First-principles data

[r²SCAN] Nb5MoSb2 in P-4m2: theoretical density = 9.25 g/cm3, formation energy ΔE_cp relative to the most competing phases = -2 meV/atom, atomization energy per atom = 5.66 eV atom⁻¹, total density of states (TDOS) at E_F = 0.37 per eV per atom
[HSE06+D3] rhombohedral Bi4Te3Se3 in R3m: theoretical smallest direct gap = 0.40 eV, theoretical density = 8.15 g/cm3, formation energy ΔE_cp relative to the most competing phases = 0 meV/atom
[r²SCAN+rVV10] orthorhombic Cd2Mg8K47I63 in Pmm2: net spin moment = 0.00 μB/atom
[HSE06+D3] orthorhombic AlLiTeSe in Pna21: theoretical smallest direct gap = 3.64 eV, theoretical fundamental gap including spin–orbit effects = 3.37 eV, theoretical density = 4.03 g/cm3, formation energy ΔE_cp relative to the most competing phases = 12 meV/atom
[HSE] cubic OsCeBa2O6 in Fm-3m: theoretical E_gap = 1.14 eV
[r²SCAN] monoclinic ZrAg3O4 in C2/m: formation energy = -1.44 eV atom⁻¹
[r²SCAN] orthorhombic In2AgZr5 in Cmmm: bulk modulus = 99 GPa
[r²SCAN] tetragonal In3Ag4 in I4/mmm: net spin moment = 0.00 μB/atom
[HSE] orthorhombic AuNa2KO2 in Pnnm: theoretical E_gap = 3.57 eV
[r²SCAN] monoclinic AlNi3Fe2 in C2/m: theoretical density = 7.66 g/cm3, formation energy ΔE_cp relative to the most competing phases = 41 meV/atom, atomization energy per atom = 4.74 eV atom⁻¹, total density of states (TDOS) at E_F = 0.46 per eV per atom
[r²SCAN] Sc6Ta2C7 in C2/m: formation energy = -0.71 eV atom⁻¹
[r²SCAN] Ti4NbC4 in I4/m: theoretical density = 5.34 g/cm3, formation energy ΔE_cp relative to the most competing phases = 41 meV/atom, atomization energy per atom = 7.06 eV atom⁻¹, total density of states (TDOS) at E_F = 0.42 per eV per atom
[r²SCAN] CaZr4O4 in P2/m: modulus of rigidity (G) = 72 GPa, tensile modulus = 180 GPa
[r²SCAN+D4] rhombohedral Sb4Te in R-3m, (0001) facet: WF = 5.16 eV
[r²SCAN] VFePt2 in P4/mmm, (102) surface: WF = 4.87 eV
[r²SCAN] tetragonal Pt4NiCo3 in P4mm: average volume per atom = 13.2 Å^3/atom
[r²SCAN+rVV10] hexagonal GaAsO3 in P6322: interlayer sliding barrier = 2.39 meV Å⁻², sliding energy barrier (higher value if there are two interlayer gaps) = 2.39 meV Å⁻²
[BEEF-vdW] cubic Pt9Ni3Mg4 in Pm-3m: theoretical density = 13.80 g/cm3, formation energy ΔE_cp relative to the most competing phases = 65 meV/atom, total density of states (TDOS) at E_F = 0.87 per eV per atom
[r²SCAN] monoclinic Sc14K4S21 in C2/m: modulus of rigidity (G) = 34 GPa, tensile modulus = 85 GPa
[r²SCAN+rVV10] monoclinic AlCsTeS in Cc: average volume per atom = 35.6 Å^3/atom
[r²SCAN] Y3HfN4 in R-3m: theoretical density = 7.59 g/cm3, formation energy ΔE_cp relative to the most competing phases = 15 meV/atom, atomization energy per atom = 6.70 eV atom⁻¹, total density of states (TDOS) at E_F = 0.15 per eV per atom
[r²SCAN+rVV10] beta-GaS in P63/mmc, neutral Ga vacancy, Ga-rich: defect formation enthalpy ΔH_f = 3.13 eV
[r²SCAN] orthorhombic Cr2VB4 in Immm, non-spin-polarized: average volume per atom = 8.0 Å^3/atom
[r²SCAN] cubic Zn2Rh3P in P4132: net spin moment = 0.00 μB/atom
[HSE] orthorhombic SnHf2CaS6 in Pmc21: theoretical smallest direct gap = 1.86 eV
[HSE] orthorhombic W3In2O12: theoretical smallest direct gap = 6.18 eV
[r²SCAN] trigonal Cu2S3 in P3m1: theoretical density = 4.34 g/cm3, formation energy ΔE_cp relative to the most competing phases = 45 meV/atom, atomization energy per atom = 3.52 eV atom⁻¹, total density of states (TDOS) at E_F = 0.59 per eV per atom
[r²SCAN+U with independent particles and HSE06's gap] tetragonal MnNi3O4 in I4/mmm, gap: HSE06, wavelength: 589, thickness: 500: absorption coefficient at 589 nm = 0.00 per μm, photovoltaic efficiency limit for an absorber thickness of 500 nm = 1.5 %, independent-particle electronic dielectric constant = 4.76, Abbe number V_d = 20.9
[r²SCAN] monoclinic Mo7HfN12 in Cm: formation energy = -0.64 eV atom⁻¹
[r²SCANh] monoclinic AuMgCaI5 in C2/m: average volume per atom = 39.9 Å^3/atom
[RPBE] monoclinic Cu49TcGe6 in Pm, (001) facet: RPBE ΔE_ads(*H) = -0.35 eV, *OH adsorption energy ΔE from RPBE = -0.38 eV, RPBE ΔΔE_ads (H − OH) = 0.02 eV
[r²SCAN+rVV10] trigonal SiOS3 in P31: bulk modulus = 10 GPa